Al diffusion along the Σ7 (321)[-111] symmetric tilt grain boundary in bcc Mo by DFT-r2SCAN (remark: this method missed its lab check) -> energy of the substitutional Al above the most stable state of Al there 0.00 eV, energy of the pair of substitutional Al and a vacancy on Mo sites above the most stable state of Al there 1.49 eV, energy of the Al interstitial or interstitialcy above the most stable state of Al there 1.46 eV
Al diffusion along the fcc Ir Σ3[11̄0](112) STGB by DFT-r2SCAN (remark: this method missed its lab check) -> energy of the substitutional Al above the most stable state of Al there 0.00 eV, energy of the pair of substitutional Al and a vacancy on Ir sites above the most stable state of Al there 1.42 eV, energy of the Al interstitial or interstitialcy above the most stable state of Al there 2.29 eV